First-principles data

La2Ni4P3 (I-4m2); HSE06; DOS near EF (about ±0.2 eV) 0.193 states/eV per atom